With r²SCAN, we obtain for the point defect Sn(In) (11-fold site) in CaPdIn5 (P4/mmm) (1 out of 20) a substitution energy of 0.30 eV.

With HSE03, we obtain for a neutral Ni-on-Br antisite in FrNiBr3 (P63/mmc) (30-atom cell) a calculated gap between filled and empty levels of 1.456 eV, a net spin moment of the cell of 11 μB and a largest spin moment on one atom of 1.641 μB.

Calculations on the neutral point defect V(Te) (site 7 of 7) in ordered WS0.25Te1.75 (P3m1) (36 atoms/cell) with HSEsol yield a calculated widest gap near the Fermi level of 0.216 eV and a calculated gap between filled and empty levels of 0.216 eV.

Calculations on the neutral point defect V(As) (site 6 of 6) in InGa3Al2As6 (P1) (24 atoms/cell) with HSE (remark: doubtful) yield a net spin moment of the cell of 0.000 μB and a largest spin moment on one atom of 0.000 μB.

Calculations on BaMg2Ga6 (Immm) with r²SCAN yield a volume of 22.0 Å³ per atom.

Experiment gives bulk NiBi3 (orthorhombic, Pnma) a band gap of 0 eV (a metal, no gap). With DFT-LDA, we obtain for NiBi3(010) surface (Pnma) (film thickness 8.2 Å) a calculated band gap of 0.00 eV.

Calculations on pyrite-type SnN2(001) surface (film thickness 5.1 Å) with GGA-PBEsol (remark: doubtful: the gap is so narrow that the bands may be crossed or inverted) yield a calculated smallest direct gap of 0.750 eV.

With r²SCAN, we obtain for DyCuAl (P-62m) a density of states within about 0.2 eV of the Fermi level of 1.078 states/eV per atom, a spin polarisation near the Fermi level of -47.50 % and a largest spin moment on one atom of 4.914 μB.

With HSE, we obtain for Rb2TiF5(010) surface (Immm) (film thickness 12.6 Å) (remark: doubtful) a calculated band gap of 1.15 eV.

Calculations on TmAu2(001) surface (I4/mmm) (film thickness 4.5 Å) with PBEsol+SOC yield a work function of 4.60 eV.

With HSE, we obtain for Ti3CrN4(11-20) surface (R-3m) (film thickness 5.9 Å) a density of states within about 0.2 eV of the Fermi level of 0.191 states/eV per atom and a spin polarisation near the Fermi level of -24.99 %.

With r²SCAN, we obtain for CaZrIr2 (P4/mmm) a formation energy of -0.72 eV per atom.